DFT results

With DFT-r2SCAN, we obtain for Ca2MnN3 in P-1, triclinic a hole mass (at 8° from b) of 1.3 m_e, a hole mass (at 15° from the normal to the bc plane) of 2.6 m_e and a hole mass (at 3° from the normal to the ab plane) of 13 m_e.